DFT results

formula; symmetry; theory; cell volume per atom [Å3/atom]
NaAsTe2; R3m, no. 160; DFT (r2SCAN); 29.0
NiSiO3 (nickel metasilicate); R-3, no. 148; MACE-MPA-0 (machine-learned potential); 9.1